{"compound": "rutile stannic oxide", "system": "uniaxial ε_[001] = +1.6%, ε⊥ = 0", "method": "optB88-vdW", "lowest ω_opt(Γ) (< 0 if imaginary) [cm-1]": 65.66}
{"compound": "ZnCuSi2", "space_group": "Pmn21", "method": "PET-OMat-S (machine-learned potential)", "lowest ω_opt(Γ) (< 0 if imaginary) [cm-1]": 51.89}
{"compound": "Zr₃GeO₈", "space_group": "Pmmm, no. 47", "method": "PET-MAD-S 1.6 (machine-learned potential)", "lowest ω_opt(Γ) (< 0 if imaginary) [cm-1]": 61.47}
{"compound": "SnTiSr₂O₆", "space_group": "Fm3̄m, no. 225", "method": "DFT (PBEsol)", "lowest ω_opt(Γ) (< 0 if imaginary) [cm-1]": -138.1, "average high-frequency dielectric constant": 4.930}
{"compound": "Cd₂SbTaAs₄", "space_group": "Pmm2, no. 25", "method": "DFT (PBEsol)", "lowest ω_opt(Γ) (< 0 if imaginary) [cm-1]": 26.45}
{"compound": "AgTi₂", "space_group": "I4/mmm, no. 139", "method": "DFT (PBEsol)", "lowest ω_opt(Γ) (< 0 if imaginary) [cm-1]": 130.8}
{"compound": "alpha-cristobalite silicon dioxide", "space_group": "P4₁2₁2, no. 92", "system": "under +2.25% shear between [110] and [001]", "method": "DFT (PBEsol)", "lowest ω_opt(Γ) (< 0 if imaginary) [cm-1]": 31.05}
{"compound": "γ-cuprous bromide", "space_group": "F4̄3m, no. 216", "system": "ε_[111] = +1%, uniaxial", "method": "PET-OMAD-S (machine-learned potential)", "lowest ω_opt(Γ) (< 0 if imaginary) [cm-1]": 140.3}
{"compound": "SnZrSrPbO₆", "space_group": "P4/mmm, no. 123", "method": "MACE-MPA-0 (machine-learned potential)", "lowest ω_opt(Γ) (< 0 if imaginary) [cm-1]": -96.92}
{"compound": "AuCu3Sn4", "space_group": "C2/m", "method": "PET-MAD-S 1.6 (machine-learned potential)", "lowest ω_opt(Γ) (< 0 if imaginary) [cm-1]": 47.91}
{"compound": "Zn₃SeTe₂", "space_group": "P3m1, no. 156", "method": "PET-MAD-S 1.6 (machine-learned potential)", "lowest ω_opt(Γ) (< 0 if imaginary) [cm-1]": 43.15}
{"compound": "Zr₈CN₇", "space_group": "C2/m, no. 12", "method": "PET-MAD-S 1.6 (machine-learned potential)", "lowest ω_opt(Γ) (< 0 if imaginary) [cm-1]": 118.9}